Computed values

Q: What does r2SCAN ΔSCF on r2SCAN+rVV10 geometries give for a surface Ir atom (bonded to 9 Ir, and to Mo of the adsorbate; level with the adsorbate-free surface's top heavy atom; one of 2 alike) beside reacted Mo(CO)6 (split into C4MoO4 (on Ir) and 2 × CO (on Ir)) on clean Ir(111) (coverage 0.98 per nm²) (remark: its lab check passed, but had no case like this; other products may be lower)?
A: The iridium 4f7/2 electron binding energy below the Fermi level after calibration against a single experimental peak is 60.38 eV, the XPS chemical shift of Ir 4f7/2 from the substrate component is -0.43 eV, the Ir 4f7/2 CLS in the initial-state approximation, relative to the substrate peak is -0.45 eV and the relaxation contribution to the Ir 4f7/2 chemical shift with respect to the substrate peak is 0.02 eV.

Q: What does r2SCAN ΔSCF on r2SCAN+rVV10 geometries give for a surface Ir atom (bonded to 5 O; 1.3 Å below the surface's top heavy atom; one of 6 alike) of pristine IrO2 (110) facet (remark: its lab check passed, but had no case like this; the thin slab distorts; its calibration, in a metal, may not carry over)?
A: The iridium 4f7/2 electron binding energy below the Fermi level after calibration against a single experimental peak is 61.34 eV.